Q: What does r2SCAN+rVV10 give for Re3 Se4 Te2 [P-3m1] (remark: without LO-TO splitting)?
A: The highest-frequency Γ mode without LO–TO splitting is 244 1/cm.